DFT results

According to transition-state theory on rev-vdW-DF2//r2SCAN+rVV10, the reaction GeH2* → GeH* + H* (decomposition of an adsorbed fragment; the group's H moves to a surface Si atom that is bonded to its site) bridging neighbouring atoms of two dimers in one row (Si and Si) on otherwise unpassivated Si(001)-(2×1) (2.36 nm² cell) (remark: r2SCAN+rVV10 missed its lab check on barriers; a state with two lone dangling bonds may have a lower, spin-polarized form) has a log10[k(400 °C)/s⁻¹] of 9.7, a log10[k(600 °C)/s⁻¹] of 10.4, a log10[k(800 °C)/s⁻¹] of 10.9 and a log10[k(1000 °C)/s⁻¹] of 11.3.

According to r2SCAN, Zr₃O (space group R32) (r2SCAN structure) has an average Fermi velocity of 2.53 ×10⁵ m/s.

At the CCSD(T)//PBE0-D3(BJ) level, the gas-phase reaction AlF3 + H2S → AlF2(SH) + HF (remark: not checked against measurements) shows a heat of reaction at 298 K (ΔH, negative if exothermic) of 67.6 kJ/mol.

At the r2SCAN level, lanthanum interstitial in amorphous Al₂SiO₅ (charge +3, mean over cells) (remark: a learned potential made the glass) shows a La Bader charge, initial configuration of migration of 2.25 e, a total magnetic moment in the initial state of migration of 0 Bohr magnetons, a nearest-neighbor distance of La in the initial state of migration of 2.37 angstrom and a host strain energy at the start of the migration path of 3.79 eV.

At the r2SCAN level, an In atom (bonded to 5 O; 3.15 Å from the defect) at interstitial H (charge -1; as a hydroxyl; nearest metals Ga at 2.5 Å, Zn at 2.7 Å, In at 2.8 Å, In at 3.1 Å and In at 3.1 Å) in low-density amorphous structure of InGaZnO₄ at 4.75 grams per cubic centimetre (remark: such values missed their lab check, which had only other elements; a learned potential made the glass; metals trap two of the electrons, and in HSE06 such forms are almost never as stable as charge +1; includes a lasting rearrangement of the glass) shows a QCC C_Q for In-115 of 299 MHz and a η_Q of 0.60.

At the r2SCAN+rVV10 level, P21/c ZrO₂ with 18.8% of the cations replaced by Er, charge-balanced by O vacancies at 4.69% site concentration (stress-free, one quasi-random Zr26Er6O61 cell) (remark: not checked against measurements) shows an arithmetic mean of the Voigt and Reuss bulk moduli of 173 GPa and a VRH shear modulus of 82 GPa.

According to transition-state theory on r2SCAN+rVV10, the etch step (*O)2SiF2 + CF2(g) → (*O)SiF2-CF2-*O (CF2 inserting into the Si-O back bond) on amorphous SiO2 with 4.1 F per nm² (at a site with one Si that starts bonded to F at 1.56, F at 1.58, O at 1.60 and O at 1.61 Å, whose 1.61 Å bond breaks, 1.45 nm² cell) (remark: this method missed its lab check on barriers; one patch of a glass that a learned potential made; one site of one small amorphous model; the surface is metastable, as it has a lower form) has a log10 of the reaction rate per free site in s⁻¹ from the gas phase at 1 Torr and 25 °C of -4.3, a log10 of the reaction rate per free site in s⁻¹ from the gas phase at 1 Torr and 250 °C of -2.1, a log10 of the reaction rate per free site in s⁻¹ from the gas phase at 1 Torr and 600 °C of -0.7, a log10 of the rate constant in s⁻¹ for passage from the adsorbed state through the TS at 25 °C of 1.8, a log10 of the rate constant in s⁻¹ for passage from the adsorbed state through the TS at 250 °C of 5.8 and a log10 of the rate constant in s⁻¹ for passage from the adsorbed state through the TS at 600 °C of 7.9.

According to optB86b-vdW, antiparallel bilayer SnSe₂ with AbC AcB stacking (under a vertical pressure of 8 GPa, sites lettered from the bottom, anions in capitals) (remark: not checked against measurements) has an energy of the valence band top measured from the vacuum level above of -5.721 eV and an energy of the conduction band bottom with the top-side vacuum level set to zero of -5.370 eV.

At the r2SCAN+rVV10 level, the reaction (O)2Hf(C5H5)(NMe2)* + H2O → (O)2Hf(C5H5)(OH)* + HNMe2 (co-reactant's ligand exchange; following O-H* + HfCp(NMe2)3 → O-Hf(C5H5)(NMe2)2* + HNMe2 and then O-H* + O-Hf(C5H5)(NMe2)2* → (O)2Hf(C5H5)(NMe2)* + HNMe2; the grafted Hf is bonded to three O of the surface) on hydroxylated monoclinic-phase HfO₂ (-111), OH site density 2.3 per nm² terminal plus 2.3 per nm² bridging (1.31 nm² cell) shows a Bader charge of reacting N (TS) of -1.21 e.

According to scalar-relativistic LDA, the yttrium–lanthanum neutral-atom pair in isolation (lowest electronic state found, spin-unrestricted) (remark: unlike r2SCAN's) has a number of spin-up minus spin-down electrons with the atoms 1 Å apart of 0.00.

At the PBEsol level, Si-doped rutile TiO₂ (1 Si replacing Ti in 8 formula units) ((101) film clamped to the lattice of RuO2, space group P-1, the ideal rutile cell's axes, single domain at 0 K and fixed strain) (remark: the same calculation in r2SCAN+rVV10 missed its lab check; undoped rutile TiO2 comes out much too soft) shows a smallest eigenvalue of the static dielectric tensor of 75.9, an intermediate principal static dielectric constant of 96.1 and a largest principal zero-frequency dielectric constant of 142.

According to r2SCAN + Boltzmann transport, fluorite CoSi2(110) under a thin melt-quenched Al2O3 layer (layer of 50 atoms per nm², mean of 2 samples, 120 Å² surface cell) (remark: this method missed its lab check on pure metals; a learned potential made the layer; the bare face reconstructs in this cell) has a surface diffuseness 1 − p (0 = fully specular) of 0.788, a ⟨Δρ·d⟩ per surface, average over current directions, thick film of 13.67 μΩ cm nm, a resistivity increase due to surface scattering times film thickness, per surface, for thick films carrying current along [1-10] of 14.39 μΩ cm nm and a resistivity increase due to surface scattering times film thickness, per surface, for thick films carrying current along [001] of 12.97 μΩ cm nm.

According to ωB97M-V/SMD//B3LYP-D4, the first transition state in the aqueous cleavage of the Si-N bond of Si(NH2)2(OH)-NHSiH3 (a cluster model of silicon nitride) by H3PO4 with H3O⁺ (3 further explicit waters, etchant at 1 mol/L, its parts already together, associative path; at this point: Si-O forms) has a WBI of the Si–N bond to the leaving group of 0.87, an IAO atomic charge at the Si centre of 1.85 e, an IAO charge on the leaving N of -1.19 e and a Si-O WBO (bond being formed) of 0.06.

According to scalar-relativistic Hartree-Fock, the carbon–rubidium neutral-atom pair in isolation (lowest electronic state found, head-on collision, by centre-of-mass energy) (remark: not checked against measurements) has a minimum interatomic separation R_min in a collision at 1000 eV of 0.3906 angstrom and a minimum interatomic separation R_min in a collision at 3000 eV of 0.2419 angstrom.

At the RPBE level, phosphorus at the [1-10] tilt Σ11 (113) symmetric coincidence-site-lattice grain boundary in FCC Rh (one solute atom per 0.84 nm²) (remark: the same calculation in r2SCAN missed its lab check) shows a solute binding energy at the most stable site relative to a substitutional site in bulk Rh, negative if bound of -0.85 eV.

At the r2SCAN level, a Si dangling bond (backed by two O and one Si) with added F near the interface of SiO2 on Si(111) (1.4 Å into the amorphous SiO2 from interface 1) (remark: one site in one model; the site was built around H, so may be tight; a lower structure may be missing; not checked against measurements) shows an energy gain on capture of a free F atom (positive if bound) without change of the charge state 0 of 6.76 eV, a F binding energy with respect to the isolated atom, Fermi energy at the valence-band edge of Si (positive if binding is favourable) of 6.43 eV, a binding energy E_b with respect to a free F atom (E_F at Si mid-gap, E_b > 0 if bound) of 6.76 eV and an energy gained on binding a free fluorine atom when the Fermi level lies at the conduction band minimum of silicon of 6.76 eV.